DD-RSH-CAM run on Mg₃CdTe₄ [P4̄3m], Sn(Cd) defect, an ordered alloy finished: minimum Sn–Te interatomic distance in charge state +2 = 2.76 angstrom, Δr(Sn) from the lattice site, q = +2 = 0.01 angstrom, minimum Sn–Te interatomic distance in charge state +1 = 2.89 angstrom, Δr(Sn) from the lattice site, q = +1 = 0.02 angstrom, minimum Sn–Te interatomic distance in charge state 0 = 3.04 angstrom, Δr(Sn) from the lattice site, q = 0 = 0.04 angstrom